Within r2SCAN + SOC, electron transport in WSb2O6 (P-1) is found to have a maximum power factor divided by relaxation time at 300 K of 6.5 ×10¹⁰ W/(m K² s), a maximum power factor divided by relaxation time at 600 K of 12 ×10¹⁰ W/(m K² s) and a maximum power factor divided by relaxation time at 900 K of 17 ×10¹⁰ W/(m K² s).